## hexagonal magnesium germanide MgGe5 (No. 189)
hybrid DFT (HSE06) results
computed electronic band gap: 0.00 eV

## orthorhombic SrB2Se4 (No. 66)
revPBE0 results
computed electronic band gap: 3.43 eV

## trigonal AlB5N6 (No. 156), external pressure of 2.5 GPa
DFT-PBEsol results
computed electronic band gap: 3.01 eV

## monoclinic Pd-Zn compound Pd5Zn (No. 12)
hybrid DFT (HSE06) results
computed electronic band gap: 0.00 eV